First-principles data

We ran ωB97M-V//ωB97X-D3(BJ) on the gas-phase abstraction IrH(PF3)4 + CH3 → Ir(PF3)4 + CH4 and found that its κ_Eckart (highest TS, 100 °C) is 1, its κ_Eckart (highest TS, 200 °C) is 1, its κ_Eckart (highest TS, 300 °C) is 1 and its κ_Eckart (highest TS, 400 °C) is 1.

We ran r²SCAN ΔSCF on r²SCAN+rVV10 geometries on a C atom (bonded to 3 C, and to Pd of the surface) of intact adsorbed Ru(EtCp)2 on bare Pd(111) (coverage 0.95 per nm²) (remark: its lab check passed, but had no case like this; partly dissociated, with a bond stretched by over 18%) and found that its C 1s binding energy (referenced to the Fermi level, calibrated to one measured line) is 284.01 eV.

When a Cu_i center in monoclinic HfO2 (P21/c, #14) (charge state +1) is calculated with HSE, the d(Cu–O) to the closest O atom is 1.92 Å, the separation of copper from its 2nd nearest neighbouring oxygen atom is 1.97 Å, the 3rd shortest Cu–O interatomic distance is 2.00 Å, the Cu–O distance (4th nearest O atom) is 2.41 Å, the Cu–O distance (5th nearest O atom) is 2.47 Å and the Cu–O distance (6th nearest O atom) is 2.51 Å.

We ran r²SCAN+rVV10 on monoclinic (P21/c) Hf0.5Zr0.5O2 with Sc on 6.25% of cation sites and H on 3.12% of anion sites (stress-free, Hf15Zr15Sc2O62H2 SQS supercell, one configuration) and found that its volumetric mass density is 7.696 g/cc and its ω_eff of the polar phonons is 360 1/cm.

When an In atom (bonded to 5 O and 1 H; to 5 O without the defect; 2.31 Å from the defect) at an O vacancy holding two H (charge 0; as two H on metals; the missing O was bonded to 2 In and 1 Ga; nearest metals In at 1.8 Å, In at 2.1 Å, Ga at 2.9 Å, In at 3.2 Å and In at 3.5 Å) in amorphous In-Ga-Zn-O (In:Ga:Zn = 10:1:1) is calculated with HSE06 on r²SCAN geometries (remark: such values missed their lab check, which had only other elements; a learned potential made the glass), the ¹¹⁵In quadrupolar coupling constant C_Q is -199 MHz.

We ran HISS on fluorine substituting for oxygen in amorphous indium zinc oxide with In:Zn = 1:2 (O site, originally CN = 4 with r(O–In) = 2.11, 2.13, 2.26, 2.32 Å) (remark: a learned potential made the glass; not checked against measurements; one site in one model; may include the glass's own relaxation; includes a lasting rearrangement of the glass) and found that its Fermi level, counted upwards from the conduction band minimum, at which the ion takes two electrons and parts into a neutral O vacancy and a distant ion (charge +1) is 0.23 eV.

When the reaction Rh(cod)(Cp)* → Rh(cod)* + (Cp)* on Rh(211) precovered with 7.3 CO per nm² (1.78 nm² cell, cod: 1,5-cyclooctadiene) is calculated with harmonic transition-state theory on rev-vdW-DF2 (remark: this method missed its lab check on clean surfaces' barriers; may be too fast, as any rise to the separated fragments isn't counted), the log₁₀ of the reaction probability per gas-surface collision at 300 °C, without blocking by the layer is 0.0.

When CF2 adsorbed on AlN(10-10), with one F on each top Al and one H on each top N (coverage 1.08 per nm², intact) is calculated with r²SCAN+rVV10 (remark: not checked against measurements; at best metastable, as a reacted form is lower in r2SCAN+rVV10), the adsorption energy E_ads (negative = exothermic) is -0.43 eV.

When 4-atom Sn cluster on the clean buckled-dimer Ge(100)-p(2×2) surface (putative global minimum, unreacted with the surface) is calculated with GGA-PBEsol (remark: the same calculation in r2SCAN+rVV10 missed its lab check; the program warned about an electronic state; the flat form isn't level), the binding energy per atom relative to free atoms (positive = bound) is 3.69 eV.

We ran optB88-vdW on rev-vdW-DF2 geometries on an ordered monolayer of the carboxylic acid C19H38O2 (R-COOH → RCOO* + ½ H2, R = octadecyl) on (110) face of bare molybdenum (remark: not checked against measurements; a small difference, which magnifies errors; at one density or more, a carboxylate has bent over, and binds through its carbon too) and found that its differential reaction energy per molecule from 4.09 to 4.77 molecules/nm² (negative = favorable) is -4.3 eV.

We ran PBEsol (partly with r²SCAN force constants) + T-matrix and Boltzmann transport on a Mn_In center in bixbyite In2O3 (Ia-3, #206) (In site of C2 symmetry, q = +2, 2 unpaired e⁻, no free-carrier scattering, nd = 1×10²⁰ cm⁻³) (remark: the same calculation in r2SCAN missed its lab check on dopants that give free carriers; the defect's scattering is probably a little low; leaves out scattering by the defect's spin or reorientation) and found that its relative decrease in lattice thermal conductivity κL at 300 K is 13 % and its excess thermal resistivity at 300 K is 12 m K/kW.

When (10-10) cleavage through a layer of substitutional Al on Ga sites in GaN (P63mc, #186) (wurtzite, 1.51 Al atoms/nm² (1 per 4 primitive surface cells), charge-neutral supercell, cleavage across an interlayer spacing of 1.84 Å, both faces terminated by Ga and N, Al in the bulk before cleavage) is calculated with r²SCAN, the Al Bader charge is 2.41 e, the d_min(Al-N) is 1.894 Å and the dilation normal to the plane of the sheet is -0.02 Å.

When an H atom (of a hydroxyl; nearest O at 0.979 and 1.89 Å; its O has Zn at 2.04 Å (which has 4 O), Zn at 2.05 Å (4 O), Zn at 2.12 Å (4 O)) at interstitial H (charge +1; as a hydroxyl; nearest metals Zn at 2.3 Å, Zn at 2.4 Å, Ga at 2.5 Å, Zn at 2.5 Å and Zn at 2.5 Å) in amorphous gallium-zinc oxide (1:2 Ga:Zn) is calculated with HSE06 on r²SCAN geometries (remark: such values missed their lab check, which had only other elements; a learned potential made the glass), the ²H C_Q is 0.252 MHz and the quadrupole asymmetry parameter η is 0.07.

When a Cd_Cu center in CuAl2 (I4/mcm, #140) (rich limits from the elemental reference phases or the onset of spontaneous vacancy formation, neglecting secondary compound phases) is calculated with r²SCAN (remark: not checked against measurements), the heat of solution of bulk cadmium at the Cu-rich limit is 1.86 eV and the heat of solution of bulk cadmium at the Al-rich limit is 1.38 eV.

When a Re_C center in Si2CN4 (Aea2, #41) (growth conditions Δμ_Re = -0.14 eV and Δμ_C = 0 eV, measured from the elemental solids or gases) is calculated with r²SCAN with HSE06 band edges (remark: the host itself is unstable; the chemical potentials are unsure; not converged with the cell's size; an unsure finite-size correction; not checked against measurements), the E_form at the VBM (q = +3) is 0.62 eV, the E_form at the VBM (q = -3) is 15.96 eV, the E_form at the VBM (q = -4) is 22.44 eV and the E_form at the VBM (q = -5) is 28.03 eV.

When Ge–O bond cleavage in Ge(OH)-OGeOH (a cluster model of GeO) by OH⁻ in aqueous solution (3 extra explicit H2O, [etchant] = 1 M, associative pathway) is calculated with ωB97M-V/SMD//B3LYP-D4 (remark: this method missed its lab check), the electronic energy of the post-reactive complex measured from the reactants at infinite separation is -121.6 kJ mol⁻¹.

When N diffusion along the coincident-site Mo(110)/Si3N4(0001) heterointerface (β-Si3N4) (15:2 lattice match, 19.5° rotation, strains of 3.6% and 1.5% in Si3N4) is calculated with GGA-PBEsol (remark: the same calculation in r2SCAN missed its lab check; an idealized interface), the segregation energy from the energetically most favorable site in bulk molybdenum (negative if exothermic) is -1.94 eV.

When a Ga atom (bonded to 4 O; 2.12 Å from the defect) at an O vacancy (charge +2; the missing O was bonded to 1 In and 2 Ga; nearest metals Ga at 2.1 Å, Ga at 2.3 Å, In at 2.4 Å, Ga at 3.1 Å and Ga at 3.2 Å) in amorphous indium-gallium oxide (1:5 In:Ga) is calculated with HSE06 on r²SCAN geometries (remark: such values missed their lab check; a learned potential made the glass; includes a lasting rearrangement of the glass), the nuclear quadrupole coupling constant C_Q of ⁷¹Ga is 30.6 MHz.

We ran r²SCAN on a Cu_Ga-Li_i pair in zinc-blende GaAs (F-43m, #216) (charge -1, C3v symmetry, local vibrational mode: the 2nd highest of 2, 2-fold degenerate) and found that its harmonic isotope shift for ⁷Li → ⁶Li substitution at the defect Li site is 20.8 1/cm.

When BP (space group F-43m) doped with 6.7×10²⁰ cm⁻³ Sn occupying 1.56% of the B sublattice (regularly spaced neutral dopants, constrained to the pristine r2SCAN cell, no SO coupling) is calculated with r²SCAN (remark: not checked against measurements), the EF − EC (undoped host with the same number of electrons in jellium) is 0.193 eV.

When an O vacancy in the interfacial region between an amorphous Al2O3 film and the ZnO(11-20) substrate (1.7 Å into the amorphous Al2O3 from interface 1, total charge 0, reaction: the O vacancy + H2 → 2 H on its cations) is calculated with RPBE (remark: one path at one site in one model; the products have a lower arrangement; not checked against measurements), the FS energy referenced to the separated reactants, neutral site and gas-phase H2 is 0.42 eV.

When the Mn-C pair (Mn on Ir's site and interstitial C) in Ir (Fm-3m) (108-site supercell, 3.37 Å apart, sharing 3 host neighbours, C beside 6 Ir) is calculated with RPBE on rescaled r²SCAN geometries (remark: not checked against measurements), the binding energy (positive for attraction) is 0.130 eV.

When Ni on Al's site in alpha-Al2O3 (R-3c) (charge -1, spin 1, about C3 symmetry, nucleus: Al with 6 O at 1.81 to 1.99 Å, 3.21 Å from the atom with the most spin, mean of 3 alike) is calculated with HSE, the ²⁷Al nuclear quadrupole coupling constant (NQCC) is -3.85 MHz, the η is 0.70 and the integrated spin magnetization in the atom's Voronoi volume is 0.001 electrons.

When NbAl3 (I4/mmm, #139) (D0₂₂, uniaxial deformation normal to (100) with the transverse lattice clamped) is calculated with GGA-PBEsol (remark: past the first instability in r2SCAN), the tensile stress (true) at 18% extension is 28.2 GPa, the tensile stress (true) at 21% extension is 29.2 GPa, the tensile stress (true) at 24% extension is 29.5 GPa, the tensile stress (true) at 27% extension is 29.2 GPa and the tensile stress (true) at 30% extension is 28.6 GPa.